With r²SCAN molecular dynamics, we obtain for a recoiling Si atom in Si₃N₄ (β-Si₃N₄ crystal structure, CN = 4 (N), 182-atom box at 0 K, [-0.11 -0.13 0.24 1] recoil, 23° from a direct hit on a bonded neighbour, N atom 1.6 Å downrange at a lateral offset of 0.7 Å) (remark: not checked against measurements; from the kinematics of one head-on collision with a free atom) a minimum hydrogen ion kinetic energy to reach the recoil threshold for any stable defect of 402 eV, a minimum helium ion kinetic energy to reach the recoil threshold for any stable defect of 123 eV, a minimum boron ion kinetic energy to reach the recoil threshold for any stable defect of 67.0 eV, a minimum fluorine ion kinetic energy to reach the recoil threshold for any stable defect of 55.9 eV, a minimum argon ion kinetic energy to reach the recoil threshold for any stable defect of 55.5 eV and a minimum arsenic ion kinetic energy to reach the recoil threshold for any stable defect of 67.8 eV.
Calculations on gaseous Mo(CO)4(N2) (name: tetracarbonyl(dinitrogen)molybdenum) with B2GP-PLYP-D3(BJ)//ωB97X-D3(BJ) (remark: not checked against measurements) yield an ionization energy (adiabatic) of 8.23 eV, a vertical electron affinity EA_v of 1.56 eV, an adiabatic EA of 1.78 eV and an anion VDE of 1.91 eV.
With HSE06, we obtain for B substituting for Se in monoclinic As₂Se₃ in No. 14 (Wyckoff position 4e, coordinated by 2 As at 2.41 Å on average) (remark: a lower state may be missing) a maximum stable charge state of 1 e and a minimum stable charge q_min of -1 e.
With a collision-limit estimate on ωB97M(2)//PBE0-D3(BJ), we obtain for the gas-phase reaction ZnEt2 → ZnEt + Et (remark: not checked against measurements) an upper limit of log10 k∞ (k∞ in s⁻¹) at 200 °C of -11.9, an upper limit of log10 k∞ (k∞ in s⁻¹) at 300 °C of -6.4 and an upper limit of log10 k∞ (k∞ in s⁻¹) at 400 °C of -2.6.
Calculations on defect-pyrochlore CaHfO3 (stress-free, space group P1) with r²SCAN+rVV10 (remark: not checked against measurements; the defect-pyrochlore cell is probably only metastable; the defect-pyrochlore cell is partly reconstructed; the defect-pyrochlore cell's phonons weren't tested) yield a ⟨Ca–X⟩ bond length of 2.414 Å, an effective coordination number (ECN) of calcium of 6.1, a ⟨Hf–X⟩ bond length of 2.093 Å and an effective coordination number (ECN) of hafnium of 5.9.
With transition-state theory on r²SCAN+rVV10, we obtain for tetrakis(ethylmethylamido)hafnium adsorbed on a full inhibitor layer of aniline (bound by aniline + OH* → C6H6N* + H2O; 4.2 per nm²), less one molecule per cell, on amorphous HfO2 with 6.7 OH per nm² (1.19 nm² cell, gas at 10 Pa) (remark: not checked against measurements; crowded by its periodic images; one patch of a glass that a learned potential made; with estimated vibrations) a lg θeq for molecular adsorption at 250 °C, with no reactions considered of -8.1.
Calculations on an O atom (bonded to 3 In at 2.02 to 2.12 Å) in amorphous InGaZnO4 of low density (5.53 g/cm³) (defect-free, quenched sample 8) with LAK on r²SCAN geometries (remark: such values missed their lab check; a learned potential made the glass) yield a ¹⁷O quadrupolar coupling constant C_Q of 4.62 MHz.
Calculations on one Ti atom on free-standing monolayer 1H-WS2 with two S vacancies, one in each face and as close as they can be with HSE06+rVV10 on r²SCAN+rVV10 geometries (remark: the same calculation in r2SCAN+rVV10 missed its lab check) yield an E_sheet + E_free atom − E_sheet+atom at the most stable site of 4.38 eV, a relative energy of the permeation transition state (reference: isolated atom) of -0.12 eV, an energy at the global minimum site vs. adatom on the pristine sheet of -2.73 eV and a transition-state energy for passing through the sheet, relative to an adatom on the pristine sheet of 1.53 eV.
Calculations on Si–C bond cleavage in Si(NH₂)₃-CH₂SiH₃ (a cluster model of SiCN) by HF₂⁻ in aqueous solution (3 additional explicit water molecules, 1 M etchant, associative mechanism) with r²SCAN-D4/SMD//B3LYP-D4 (remark: this method missed its lab check) yield a Gibbs energy change ΔG for forming the prereaction complex from the separated reactants at 25 °C of 8.0 kJ mol⁻¹, a free energy of the Si–F bond-forming transition state TS1 relative to the isolated reactants at 25 °C of 22.2 kJ mol⁻¹, a relative Gibbs energy of intermediate 1 (adduct, 25 °C, separated reactants = 0) of -25.7 kJ mol⁻¹, a Gibbs free energy of TS2 (Si–O bond formation with H transfer) relative to the separated reactants at 25 °C of 59.2 kJ mol⁻¹, a Gibbs energy ΔG of the 2nd intermediate (addition complex) relative to the infinitely separated reactants at 25 °C of -14.6 kJ mol⁻¹ and a Gibbs energy of the third transition state relative to the separated reactants (Si-C breaks and H transfer, 25 °C) of 81.2 kJ/mol.
Calculations on the removal of one surface atom as SiHCl2(g) on H-saturated Si(110) (one H bonded to each top Si atom) after 2.4 HCl per nm² have been adsorbed (simulation cell with a 1.25 nm² cross-section parallel to the surface) with rev-vdW-DF2//r²SCAN+rVV10 (remark: not checked against measurements; a rebuilt layer, which a real surface needn't reach; an upper bound) yield an energy cost of removal at the easiest site found, with any ligands abstracted from the surface of 3.21 eV.
Calculations on the reaction CH3CCHCCH2* → CH2CCHCCH2* + H* on Al/Sc-terminated Al3Sc(111) with RPBE//rev-vdW-DF2 (remark: not checked against measurements) yield a surface reaction energy ΔE, each adsorbate in its own cell of 0.31 eV.
With RPBE//r²SCAN+rVV10, we obtain for the reaction O-SiHCl2* + H2O → O-SiHCl(OH)* + HCl (co-reactant's ligand exchange; following O-H* + SiHCl3 → O-SiHCl2* + HCl; the grafted Si is bonded to one O of the surface) on amorphous SiO₂ surface with an OH density of 4.1 nm⁻² (cell cross-section 1.45 nm² parallel to the surface) (remark: not checked against measurements; one patch of a glass that a learned potential made) a precursor-state adsorption energy before reaction (negative = bound) of -0.16 eV, an energy of reaction between isolated reactants and isolated products of -0.28 eV, an overall reaction energy at the best site found, separated reactants to separated products of -0.13 eV, a product-complex energy relative to the separated reactants (products adsorbed, not yet desorbed) of -0.28 eV and a product desorption energy of 0.00 eV.